Calculated properties

the reaction Al(hfac)Cl* → AlCl* + hfac* on Al/Cu-terminated θ-CuAl2(101) (hfac: hexafluoroacetylacetonate) was studied in rev-vdW-DF2 (remark: the saddle has no imaginary mode on a rigid slab), where its Al–O distance in the transition state, breaking bond equals 3.10 Å, its net Bader charge on the adsorbate in the activated complex equals -1.98 e and its ZPE correction to the forward barrier equals -0.05 eV.